According to MACE-MPA-0 (machine-learned potential), Pt substituting for Ag in Au5Ag (P4/mmm) (1 in 4) has a substitution energy of 0.1 eV.

At the DFT-HSE06 level, the (11-20) surface of BaPdP (P63/mmc) (10.4 Å film) (remark: doubtful: it includes the strain energy of another functional's geometry) shows a surface energy of 0.9 J/m².

According to DFT-r2SCAN, a neutral vacant nickel site (next to 1 Pt and 7 Si) in Ni3 Pt1 Si5 (P3m1) (36 atoms/cell) has a density of states within about 0.4 eV of the Fermi level of 0.293 states/eV per atom.

According to TASK, B1 O2 Se1 Y1 (Cmc21) has a mean electron effective mass of 1.78 electron masses.